Computed values

| crystal | symmetry | system | functional | surface formation energy [J/m²] |
|---|---|---|---|---|
| Ba2MgBi2(100) slab | #36 | 7.5 Å film | PET-MAD-S 1.6 (machine-learned potential) | 0.68 |
| Hf5C4N | Immm | (010) surface, 9.2 Å film | PET-OMat-S (machine-learned potential) | 1.63 |